DFT results

Mg2CdZn3O6 in P3m1, F substituting for O (site 3 of 6), 1 in 18 by GGA-PBE => ΔE_sub -0.32 eV
A15 Nb3Ga in Pm-3n, Al substituting for Ga, 1 in 8 by SevenNet-0 (machine-learned potential) => ΔE_sub -0.04 eV
manganese diboride in P6/mmm, Mn-site Co, sublattice concentration 1/8 by SevenNet-l3i5 (machine-learned potential) (remark: not the ground state) => ΔE_sub 0.65 eV
HfZr3N4 in Pm-3m, O substituting for N (next to 6 Zr), 1 in 32 by r²SCAN (remark: doubtful) => ΔE_sub -1.56 eV
Al₄Hf₂C₅ in C2/m, Hf-site Mo, sublattice concentration 1/6 by GGA-PBE => ΔE_sub 2.29 eV
Ga₂AlAs₂Sb in Cm, Sb-site Bi, sublattice concentration 1/6 by PET-OMat-S+D3(BJ) (machine-learned potential) => ΔE_sub 0.53 eV
rhombohedral cesium germanium bromide in R3m, Ge-site Sb, sublattice concentration 1/7 by LDA (remark: doubtful: it includes the strain energy of another functional's geometry) => ΔE_sub 1.17 eV
Al₃GaSb₂As₂ in Fmm2, Ga-site Si, sublattice concentration 1/4 by PET-OMat-S (machine-learned potential) => ΔE_sub 0.97 eV